Simulation summary

With MS1, we obtain for Si substituting for As in CaPd2PAs [I4mm] (1 in 9) (remark: doubtful: it includes the strain energy of another functional's geometry) a substitutional energy of -0.18 eV. Calculations on phosphorus replacing selenium (P_{Se}) in ordered Mg0.25Cd0.75Se [P-43m, no. 215] (1 in 16) with r²SCAN+D4 yield a substitutional energy of 2.63 eV. Calculations on zinc replacing cobalt (Zn_{Co}) in a sheet of AlCoCl6 (1 in 4) with LDA (remark: doubtful: it includes the strain energy of another functional's geometry) yield a substitutional energy of 1.38 eV. With LDA, we obtain for tin replacing silicon (Sn_{Si}) (site 3 of 3) in 5H-AlCaSi [P-6m2, no. 187] (1 in 20) (remark: doubtful: it includes the strain energy of another functional's geometry) a substitutional energy of 0.15 eV. Calculations on Ga substituting for Zn (site 2 of 4) in Zn4S3Se [Pmc21] (1 in 16) with vdW-DF2 (remark: doubtful: it includes the strain energy of another functional's geometry) yield a substitutional energy of 1.31 eV. With r²SCAN+D3(BJ)-ATM, we obtain for Ag substituting for Zn in ZnInPS [R3m] (1 in 7) a substitutional energy of 1.81 eV. With HSE06, we obtain for oxygen replacing phosphorus (O_{P}) (site 2 of 2) in AuSr8P5 [I-4, no. 82] (1 in 10) (remark: doubtful: it includes the strain energy of another functional's geometry) a substitutional energy of -1.40 eV. With PET-OMat-S (machine-learned potential), we obtain for arsenic replacing tellurium (As_{Te}) (next to 4 Hg) in ordered Cd0.2Hg0.8Te [I-4, no. 82] (1 in 15) a substitutional energy of 0.84 eV. Calculations on niobium replacing indium (Nb_{In}) in thortveitite-type indium germanate (1 in 6) with PBEsol (remark: doubtful) yield a substitutional energy of -1.40 eV. Calculations on As substituting for P in Sc6P2Te3S [P-1] (1 in 6) with LDA (remark: doubtful: it includes the strain energy of another functional's geometry) yield a substitutional energy of 0.40 eV. With PBEsol, we obtain for iridium replacing aluminum (Ir_{Al}) in cubic double perovskite strontium aluminum niobate (1 in 4) a substitutional energy of 6.50 eV. With LDA, we obtain for silicon replacing gallium (Si_{Ga}) (site 5 of 6) in Ga6NP3As2 [Pm, no. 6] (1 in 12) (remark: doubtful: it includes the strain energy of another functional's geometry) a substitutional energy of 0.40 eV. With r2SCAN, we obtain for Si substituting for Sb in Hf5CuSb3 [P63/mcm] (1 in 12) a substitutional energy of -0.19 eV. Calculations on lutetium replacing yttrium (Lu_{Y}) (6-fold site) in RuY3O7 [C2221, no. 20] (1 in 12) with HSE06 (remark: not the ground state; doubtful: it includes the strain energy of another functional's geometry) yield a substitutional energy of 0.32 eV. Calculations on antimony replacing silicon (Sb_{Si}) in Au2YSi2 [I4/mmm, no. 139] (1 in 10) with PBEsol yield a substitutional energy of 1.03 eV. Calculations on tungsten replacing molybdenum (W_{Mo}) in MoHfSi [P31m, no. 157] (1 in 9) with vdW-DF (remark: doubtful: it includes the strain energy of another functional's geometry) yield a substitutional energy of 0.31 eV.